DFT results

Within r2SCAN+rVV10, NaLiBeO2 (space group Pbcm) is found to have a ΔH_f of -2.22 eV atom⁻¹.